According to r²SCAN, AlN (P63mc) (wurtzite structure, under a constant hydrostatic pressure of 8 GPa, in tension along [0001], other stresses relaxed, stress and strain counted from the hydrostatic state) has a d(Al–N) of the most stretched bond at tensile strain ε = 12.5% of 2.043 Å, a d(Al–N) of the most stretched bond at tensile strain ε = 15% of 2.103 Å, a d(Al–N) of the most stretched bond at tensile strain ε = 17.5% of 2.182 Å, a d(Al–N) of the most stretched bond at tensile strain ε = 20% of 2.276 Å and a d(Al–N) of the most stretched bond at tensile strain ε = 22.5% of 2.401 Å.